crystal  system  theory  remark  result
TMS-capped α-cristobalite SiO₂(101) (2.4 OTMS/nm², 2.4 OH/nm²)  etch step (*O)Si(CH3)3 + HF(g) + HF(g) → (*O)SiF(CH3)2 + CH4(g) + HF(g) (HF replacing CH3, with a second HF as the proton's relay), 1.63 nm² cell  r²SCAN+rVV10  this method missed its lab check on barriers; a higher saddle may lie on the way  ΔE‡ relative to the adsorbed state 1.92 eV; E_TS relative to the separated reactants 0.45 eV; barrier for the reverse step, starting from the adsorbed products 2.73 eV; effective activation energy E_a,eff (largest uphill climb from any state to a later one, desorption included) 1.92 eV
Si-H/NH-terminated β-Si₃N₄(0001) at 6.0 and 6.0 nm⁻² respectively  etch step (*N)2(*NH)SiH + HF(g) + NH3(g) → (*N)2(*NH)SiF + H2(g) + NH3(g) (HF replacing H, with NH3 as the proton's relay), 1.50 nm² cell  rev-vdW-DF2//r²SCAN+rVV10  r2SCAN+rVV10 missed its lab check on barriers; a higher saddle may lie on the way; the saddle covers only part of the step  intrinsic activation barrier (referenced to the adsorbed reactants) 1.41 eV; E_TS (relative to separated reactants) 0.29 eV; ΔE‡_rev (adsorbed products → TS) 2.12 eV
otherwise clean Ge(001)-(2×1) surface  reaction SiCl2* → SiCl* + Cl* (decomposition of an adsorbed fragment; the group's Cl moves to a surface Ge atom that is two bonds from its site) bridging the two atoms of one dimer (Ge and Ge), 2.56 nm² cell  RPBE//r²SCAN+rVV10  r2SCAN+rVV10 missed its lab check on barriers  activation energy 0.74 eV; backward reaction barrier 0.44 eV
H-covered Si(001)-2×1  reaction CH3(g) + H* → CH4(g) (abstraction by a radical) at a surface Si atom, 2.36 nm² cell  r²SCAN+rVV10  this method missed its lab check on barriers  transition-state energy above the adsorbed reactants 0.10 eV; energy of the transition state with respect to the infinitely separated reactants -0.02 eV; ΔE‡_rev (adsorbed products → TS) 1.27 eV; maximum rise in energy from any state to a later one on the full reaction and desorption profile 0.13 eV
4H-SiC(0001), with one OH on each top Si atom  reaction O-H* + ZnEt2 → O-ZnEt* + C2H6 (first ligand exchange), 0.98 nm² cell  RPBE//r²SCAN+rVV10  r2SCAN+rVV10 missed its lab check on barriers; on the hexagonally stacked one of this polytype's two terraces  transition-state energy above the adsorbed reactants 0.96 eV; energy of the transition state with respect to the infinitely separated reactants 1.32 eV; ΔE‡_rev (adsorbed products → TS) 2.13 eV; maximum rise in energy from any state to a later one on the full reaction and desorption profile 1.32 eV